Formula	System	Method	Remark	Energy of the heaped or upright form less the flat-lying form [eV]
Pd_5 on single-layer MoSe2	unreacted with the surface	r2SCAN+rVV10	this method missed its lab check	-0.26
Re_6/α-cristobalite SiO2(101) with 4.9 single Si–OH groups per nm²	unreacted with the surface	HSE06+D3(BJ)//r2SCAN+rVV10	the same calculation in r2SCAN+rVV10 missed its lab check; may include a change of the surface itself; rests on an intact structure that is metastable against reacting with the surface; the program warned about an electronic state	-4.28